{"compound": "KLi6IrO6", "space_group": "No. 166", "method": "r²SCAN", "Pugh's ductility index (B/G)": 1.95, "vl [km s⁻¹]": 6.16, "transverse sound velocity [km s⁻¹]": 3.40, "Debye-averaged speed of sound [km s⁻¹]": 3.79, "Debye temperature [K]": 528, "glass limit of κ_lat [W/(m·K)]": 1.6}
{"compound": "C12H18", "space_group": "No. 2", "method": "HSE", "computed direct band gap [eV]": 5.08, "computed band gap including spin-orbit coupling [eV]": 4.88}